r2SCAN predicts that the (010) Ag2 Cd1 Ge1 Se4 surface (Pc, monoclinic) (remark: on (010), next to Cd and Se) has a DFT-r2SCAN reaction barrier for H₂ dissociation starting from the free molecule and clean surface of 1.442 eV, an energy of the H₂ dissociation transition state with the r2SCAN functional of 1.44 eV and a r2SCAN dissociative adsorption energy of H₂ (adjacent fragments) of 1.14 eV.
r2SCAN gives the (100) surface of Sc3SbTe2 (Immm) (remark: on the ScTe side of (100), with the saddle 0.22 eV below the gas) a DFT-r2SCAN reaction barrier for H₂ dissociation starting from the free molecule and clean surface of 0 eV.
r2SCAN gives the (110) zirconium monogermanide surface (Pnma, orthorhombic) (remark: on (110), with the saddle 0.17 eV below the gas) a DFT-r2SCAN reaction barrier for H₂ dissociation starting from the free molecule and clean surface of 0 eV.
r2SCAN predicts that the (110) chalcopyrite zinc tin arsenide surface (I-42d, tetragonal) (remark: on (110), next to As and Sn) has a DFT-r2SCAN reaction barrier for H₂ dissociation starting from the free molecule and clean surface of 0.733 eV, a r2SCAN dissociative adsorption energy of H₂ (adjacent fragments) of -0.60 eV and an energy of the H₂ dissociation transition state with the r2SCAN functional of 0.73 eV.
r2SCAN predicts that the (010) Be1 Hg2 Te3 surface (Cmc2₁, orthorhombic) (remark: on (010), next to Hg and Te) has a DFT-r2SCAN reaction barrier for H₂ dissociation starting from the free molecule and clean surface of 1.471 eV, an energy of the H₂ dissociation transition state with the r2SCAN functional of 1.47 eV and a r2SCAN dissociative adsorption energy of H₂ (adjacent fragments) of 0.93 eV.
the study of a molecule's splitting in DFT (r2SCAN, on a path from the gas that only a learned potential relaxed) predicts that the (0001) In3 N2 Y9 surface (P-3m1, trigonal) (remark: on (0001)) has a DFT-r2SCAN reaction barrier for H₂ dissociation starting from the free molecule and clean surface of 0 eV.
r2SCAN predicts that the (010) surface of Cd2ZnTe3 (Cc) (remark: on (010), next to Te and Zn) has a DFT-r2SCAN reaction barrier for H₂ dissociation starting from the free molecule and clean surface of 1.233 eV, a r2SCAN dissociative adsorption energy of H₂ (adjacent fragments) of 1.12 eV and an energy of the H₂ dissociation transition state with the r2SCAN functional of 1.23 eV.
the study of a molecule's splitting in DFT (r2SCAN, on a path from the gas that only a learned potential relaxed) predicts that the (001) B2 C2 Y1 surface (P4/mbm, tetragonal) (remark: on (001)) has a DFT-r2SCAN reaction barrier for H₂ dissociation starting from the free molecule and clean surface of 0 eV.
r2SCAN predicts that the (10-10) In1 N2 Ti3 surface (P6₃/mmc, hexagonal) (remark: on (10−10), with the saddle 0.03 eV below the gas) has a DFT-r2SCAN reaction barrier for H₂ dissociation starting from the free molecule and clean surface of 0 eV.